DFT-r2SCAN predicts that KSiBO4 (P31c) has an electronic permittivity by r2SCAN of 2.55.

DFT-r2SCAN predicts that lithium copper iodide (Li$_{3}$CuI$_{4}$) (P-43m, cubic) has an electronic permittivity by r2SCAN of 3.52.

DFT-r2SCAN predicts that B$_{2}$BaF$_{2}$O$_{3}$ (P31m, trigonal) has an electronic permittivity by r2SCAN of 2.73.

DFT-r2SCAN gives BaZn(O2)2 (I-42d) an electronic permittivity by r2SCAN of 3.20.

DFT-r2SCAN predicts that ClHfLu$_{2}$N$_{3}$ (P-6m2, hexagonal) has an electronic permittivity by r2SCAN of 5.61.

DFT-r2SCAN predicts that ClHe$_{4}$NaO$_{4}$ (F-43m, cubic) has an electronic permittivity by r2SCAN of 1.61.

DFT-r2SCAN gives sulvanite Cu$_{3}$NbS$_{4}$ (P-43m, cubic) an electronic permittivity by r2SCAN of 6.29.

DFT-r2SCAN gives Li5TcO6 (C2/m) an electronic permittivity by r2SCAN of 5.11.

DFT-r2SCAN gives potassium platinum hydride (K$_{2}$PtH$_{4}$) (I4/mmm, tetragonal) an electronic permittivity by r2SCAN of 2.76.

DFT-r2SCAN predicts that barium scandium zirconium selenide (BaSc$_{2}$ZrSe$_{6}$) (R-3, rhombohedral) has an electronic permittivity by r2SCAN of 6.50.

DFT-r2SCAN gives LiB3CO3 (C2) an electronic permittivity by r2SCAN of 3.74.

DFT-r2SCAN gives barium bismuth oxide (BaBi$_{2}$O$_{6}$) (P-31m, trigonal) an electronic permittivity by r2SCAN of 3.97.

DFT-r2SCAN gives BH$_{5}$Mg (P2$_{1}$2$_{1}$2$_{1}$, orthorhombic) an electronic permittivity by r2SCAN of 2.05.

DFT-r2SCAN gives Y$_{3}$CHSe$_{2}$ (P6$_{3}$/mmc, hexagonal) an electronic permittivity by r2SCAN of 10.04.

DFT-r2SCAN gives F$_{4}$IKO (P1, triclinic) an electronic permittivity by r2SCAN of 2.12.

DFT-r2SCAN gives LiO$_{4}$ScSi (Cmcm, orthorhombic) an electronic permittivity by r2SCAN of 3.31.

DFT-r2SCAN predicts that α-BiO$_{4}$Ta has an electronic permittivity by r2SCAN of 5.35.

DFT-r2SCAN predicts that Ba2HfSnO6 (P4/mmm) has an electronic permittivity by r2SCAN of 4.24.

DFT-r2SCAN gives As$_{4}$ClCsO$_{6}$ (P6/mmm, hexagonal) an electronic permittivity by r2SCAN of 3.48.

DFT-r2SCAN predicts that vanadium molybdenum oxide (V$_{2}$MoO$_{8}$) (Cmm2, orthorhombic) has an electronic permittivity by r2SCAN of 5.85.

DFT-r2SCAN predicts that sodium lithium gallium phosphide (NaLi$_{2}$GaP$_{2}$) (Pmc2$_{1}$, orthorhombic) has an electronic permittivity by r2SCAN of 8.20.

DFT-r2SCAN predicts that B$_{2}$KO$_{6}$Rb$_{2}$Sc (P-3m1, trigonal) has an electronic permittivity by r2SCAN of 2.97.

DFT-r2SCAN predicts that lutetium silver magnesium sulfide (LuAgMg$_{3}$S$_{5}$) (Cm, monoclinic) has an electronic permittivity by r2SCAN of 5.89.

DFT-r2SCAN predicts that alpha-NaAlO2 (R-3m) has an electronic permittivity by r2SCAN of 2.78.